Computed values

Calculations on orthorhombic MgBa<sub>5</sub> (Cmmm, orthorhombic) with DFT-r2SCAN yield a resistivity × MFP, worst axis of 81.3 ×10⁻¹⁶ Ω m².

Calculations on YThPd2 (Amm2) with DFT-r2SCAN yield an yttrium 4d density of states at the Fermi energy per eV per yttrium atom of 0.99, a thorium 6d density of states at the Fermi energy per eV per thorium atom of 1.18, a thorium 5f density of states at the Fermi energy per eV per thorium atom of 0.39 and a palladium 4d density of states at the Fermi energy per eV per palladium atom of 0.11.

Calculations on CaAgScTe3 (Cmcm) with r²SCAN+rVV10 yield a Te 5p orbital occupancy per atom of 4.9 and an occupied Te 5p band centre relative to the VBM of -2.75 eV.

With r²SCAN+rVV10, we obtain for tetragonal Al<sub>2</sub>CaCl<sub>8</sub> (I4<sub>1</sub>/acd, tetragonal) a band gap pressure coefficient of 67.4 meV/GPa, a calculated dE_g/d ln V of -1.04 eV, a calculated volume deformation potential of the minimum direct band gap of -1.11 eV and a bulk modulus of elasticity of 15.4 GPa.